Calculated properties

PBEsol run on Ag1 As1 Bi1 I1 (R3m), (11-20) face, 10.4 Å film (remark: doubtful: the cells may differ in a second way, such as a distortion that only some of them made, so their differences needn't come from the stated change) finished: calculated band gap = 0.75 eV
WC run on β-Ge3N4 (P63/m) finished: calculated band gap = 1.60 eV